Simulation summary

monoclinic hafnium oxide, substitutional Ti impurity at the Hf site adjacent to a substitutional S impurity at the O site, charge +1, spin 1/2, on the O site with 3 Hf at a mean 2.08 Å, about C1 symmetry, nucleus: Ti with 6 O at 1.87 to 2.45 Å and 1 S at 2.32 Å, part of the defect, 2.32 Å from the atom with the most spin by PBEsol on HSE06 geometries (remark: this charge is never the stable one) → Voronoi atomic spin population ρ 0.013 electrons
4H-SiC (P63mc), As on Si's site next to F on C's site, 4H polytype, charge +1, spin 1/2, on the hexagonal site of Si and the quasi-cubic site of C, about C1 symmetry, nucleus: Si with 4 C at 1.88 to 1.90 Å, 3.11 Å from the atom with the most spin by DD-PBE0 on HSE06 geometries → Voronoi atomic spin population ρ 0.011 electrons